Computed values

With DD-PBE0 + transition-state theory with r2SCAN prefactors, we obtain for interstitial H in amorphous In-Zn-O with an In/Zn atomic ratio of 1/2 (mean across samples) (remark: a learned potential made the glass; the activation energy is too high, to judge by measurements) a log10 of the defect's diffusivity in cm²/s (at 100 °C, Fermi level at the conduction band minimum, with trapping at charge -1) of -18.0, a log10 of the defect's diffusivity in cm²/s (at 200 °C, Fermi level at the conduction band minimum, with trapping at charge -1) of -14.4, a log10 of the defect's diffusivity in cm²/s (at 300 °C, Fermi level at the conduction band minimum, with trapping at charge -1) of -12.0 and a log10 of the defect's diffusivity in cm²/s (at 400 °C, Fermi level at the conduction band minimum, with trapping at charge -1) of -10.4.

Calculations on an O vacancy in amorphous In-Ga-Zn oxide (In:Ga:Zn = 2:1:3) (162-atom sample no. 6) with HSE06 + transition-state theory with r2SCAN prefactors (remark: a learned potential made the glass; not checked against measurements) yield a log10 of the defect's diffusivity in cm²/s (at 200 °C, Fermi level at the conduction band minimum, with trapping at charge 0) of -15.2.

With DD-PBE0 + transition-state theory with r2SCAN prefactors, we obtain for oxygen vacancy (V_O) in amorphous indium gallium zinc oxide with In:Ga:Zn = 5:1:6 (N = 162 atoms, sample 4) (remark: a learned potential made the glass; not checked against measurements) a log10 of the defect's diffusivity in cm²/s (charge +2, at 100 °C) of -18.7, a log10 of the defect's diffusivity in cm²/s (charge +2, at 200 °C) of -15.0, a log10 of the defect's diffusivity in cm²/s (charge +2, at 300 °C) of -12.6 and a log10 of the defect's diffusivity in cm²/s (charge +2, at 400 °C) of -10.9.

Calculations on interstitial H in amorphous In-Ga-Zn oxide (In:Ga:Zn = 1:2:1) (171-atom sample no. 7) with HSE06 + transition-state theory with r2SCAN prefactors (remark: a learned potential made the glass; the activation energy is too high, to judge by measurements) yield a log10 of the defect's diffusivity in cm²/s (at 100 °C, Fermi level at the conduction band minimum, with trapping at charge -1) of -16.9, a log10 of the defect's diffusivity in cm²/s (at 300 °C, Fermi level at the conduction band minimum, with trapping at charge -1) of -11.5 and a log10 of the defect's diffusivity in cm²/s (at 400 °C, Fermi level at the conduction band minimum, with trapping at charge -1) of -10.1.

Calculations on V_O in low-density a-InGaZnO4 (5.53 g/cm³) (N = 168 atoms, sample 2) with HSE06 + transition-state theory with r2SCAN prefactors (remark: a learned potential made the glass; not checked against measurements) yield a log10 of the defect's diffusivity in cm²/s (charge +2, at 100 °C) of -23.2, a log10 of the defect's diffusivity in cm²/s (charge +2, at 200 °C) of -18.8, a log10 of the defect's diffusivity in cm²/s (charge +2, at 300 °C) of -16.0 and a log10 of the defect's diffusivity in cm²/s (charge +2, at 400 °C) of -14.0.

With HSE06 + transition-state theory with r2SCAN prefactors, we obtain for H_i in a-In-Ga-Zn-O (In:Ga:Zn = 5:1:3) (mean across samples) (remark: a learned potential made the glass; the activation energy is too high, to judge by measurements) a log10 of the defect's diffusivity in cm²/s (at 100 °C, Fermi level at the conduction band minimum, with trapping at charge -1) of -19.8, a log10 of the defect's diffusivity in cm²/s (at 200 °C, Fermi level at the conduction band minimum, with trapping at charge -1) of -15.8, a log10 of the defect's diffusivity in cm²/s (at 300 °C, Fermi level at the conduction band minimum, with trapping at charge -1) of -13.3 and a log10 of the defect's diffusivity in cm²/s (at 400 °C, Fermi level at the conduction band minimum, with trapping at charge -1) of -11.5.

Calculations on H_i in a-In-Ga-Zn-O (In:Ga:Zn = 3:1:2) (mean across samples) with HSE06 (relaxed in HSE06) + transition-state theory with r2SCAN prefactors (remark: a learned potential made the glass; the activation energy is too high, to judge by measurements) yield a log10 of the defect's diffusivity in cm²/s (at 100 °C, Fermi level at the conduction band minimum, with trapping at charge -1) of -18.0, a log10 of the defect's diffusivity in cm²/s (at 200 °C, Fermi level at the conduction band minimum, with trapping at charge -1) of -14.5, a log10 of the defect's diffusivity in cm²/s (at 300 °C, Fermi level at the conduction band minimum, with trapping at charge -1) of -12.2 and a log10 of the defect's diffusivity in cm²/s (at 400 °C, Fermi level at the conduction band minimum, with trapping at charge -1) of -10.6.

With HISS + transition-state theory with r2SCAN prefactors, we obtain for H_i in a-In-Ga-Zn-O (In:Ga:Zn = 2:1:2) (mean across samples) (remark: a learned potential made the glass; the activation energy is too high, to judge by measurements) a log10 of the defect's diffusivity in cm²/s (charge +1, at 100 °C) of -19.8, a log10 of the defect's diffusivity in cm²/s (charge +1, at 200 °C) of -15.8, a log10 of the defect's diffusivity in cm²/s (charge +1, at 300 °C) of -13.3 and a log10 of the defect's diffusivity in cm²/s (charge +1, at 400 °C) of -11.5.